Simulation summary

With r2SCAN+rVV10, we obtain for 2H-tungsten disulfide [P6_3/mmc, #194] a calculated minimum direct energy gap of 1.898 eV. Measurements on it find a smallest direct gap of 2.0 eV (300 K, A exciton transition energy, exciton binding not added).

With r2SCAN meta-GGA, we obtain for cesium magnesium bromide [P6_3/mmc, #194] a calculated minimum direct energy gap of 4.937 eV.